* Ba2AuZn4Ge3 (P-4m2): r²SCAN ε1 at 633 nm 6.1, ε2 at 633 nm 20
* FeCuP6 (C2/m): r²SCAN ε1 at 633 nm 12, ε2 at 633 nm 17
* ScHfSe3 (C2/m): r²SCAN ε1 at 633 nm 5.9, ε2 at 633 nm 1.9
* HfPd2Cu (P4/mmm): r²SCAN ε1 at 633 nm 5.6, ε2 at 633 nm 19
* La6Co2Al (Immm): r²SCAN ε1 at 633 nm -4.8, ε2 at 633 nm 23
* LaNi2Ge2 (I4/mmm): r²SCAN ε1 at 633 nm 2.8, ε2 at 633 nm 13
* Zr8CO3 (C2/m): r²SCAN ε1 at 633 nm 2.7, ε2 at 633 nm 17
* Ca2La2Sb2N (I4/mmm): r2SCAN+rVV10 ε1 at 633 nm 11, ε2 at 633 nm 4.5
* Ti3Ni4Ga2 (P-3m1): r²SCAN ε1 at 633 nm 8.3, ε2 at 633 nm 17
* Y2Pd2Cu3 (C2/m): r²SCAN ε1 at 633 nm -8.4, ε2 at 633 nm 12
* Ag5TeO5 (C2/m): r²SCAN ε1 at 633 nm 3.4, ε2 at 633 nm 3.8
* YRh2In (P4/mmm): r²SCAN ε1 at 633 nm 1.8, ε2 at 633 nm 25
* La2ReOs2B5 (C2): r²SCAN ε1 at 633 nm 9.6, ε2 at 633 nm 17
* ScPd14Au (P4/mmm): r²SCAN ε1 at 633 nm -13, ε2 at 633 nm 19
* TiTaMn4 (F-43m): r²SCAN ε1 at 633 nm 4.0, ε2 at 633 nm 31
* NiBi3 (P2_1/m): r2SCAN+rVV10 ε1 at 633 nm -5.8, ε2 at 633 nm 24
* Zr3NiRu2Ga3 (P-62m): r²SCAN ε1 at 633 nm 2.8, ε2 at 633 nm 23
* YIr2PdB (P4/mmm): r²SCAN ε1 at 633 nm 12, ε2 at 633 nm 22
* ScIrGa4Al (P4/mmm): r²SCAN ε1 at 633 nm -2.9, ε2 at 633 nm 20
* Ru2Zn3Sn2 (Pnma): r²SCAN ε1 at 633 nm 11, ε2 at 633 nm 13
* Sr2AuZn4Si3 (P-4m2): r²SCAN ε1 at 633 nm 7.1, ε2 at 633 nm 15
* Ca2N (R-3m): r2SCAN+rVV10 ε1 at 633 nm 6.1, ε2 at 633 nm 1.4
* ordered Mg0.75Zn0.25Au (P4/mmm): r²SCAN ε1 at 633 nm -31, ε2 at 633 nm 16
* ZrIn5 (Cm): r²SCAN ε1 at 633 nm -14, ε2 at 633 nm 38
* Sc8PSe3S4 (R-3m): r²SCAN ε1 at 633 nm -3.8, ε2 at 633 nm 4.6
* NbRuZn4 (F-43m): r²SCAN ε1 at 633 nm 9.0, ε2 at 633 nm 35
* Y2TiInN (P4/mmm): r²SCAN ε1 at 633 nm 3.6, ε2 at 633 nm 19
* Zr9O2N4 (P-3c1): r²SCAN ε1 at 633 nm 0.02, ε2 at 633 nm 15
* La2VAgN (P4/mmm): r²SCAN ε1 at 633 nm -0.69, ε2 at 633 nm 18
* CuAg2Au (I4/mmm): r²SCAN ε1 at 633 nm -13, ε2 at 633 nm 2.9
* Sc4PdGa3 (Pmm2): r²SCAN ε1 at 633 nm -4.0, ε2 at 633 nm 14
* HfTi4Al (Cmmm): r²SCAN ε1 at 633 nm -3.2, ε2 at 633 nm 22